Calculated properties

- thermal ALD of HfSi on Si-terminated HfSi(210) (axes b < c < a) from Hf(CH3)2Cp2, then Si3H8, doses: 10 Pa for 2 s then 100 Pa for 10 s, with 5 s purges: a mean-field microkinetic model on optB88-vdW//rev-vdW-DF2 (worse than guessing on published processes) (remark: this model missed its lab check; the model has no sink for the precursor's carbon, so any that stays limits growth; no growth of HfSi, with solid SiC favoured; that may be false, as this functional puts deposition too far uphill) net growth per cycle (GPC) of Hf at 100 °C 0.00 atoms/nm², net growth per cycle (GPC) of Si at 100 °C 0.00 atoms/nm², net growth per cycle (GPC) of Hf at 200 °C 0.00 atoms/nm², net growth per cycle (GPC) of Si at 200 °C 0.00 atoms/nm², net growth per cycle (GPC) of Hf at 300 °C 0.00 atoms/nm², net growth per cycle (GPC) of Si at 300 °C 0.00 atoms/nm²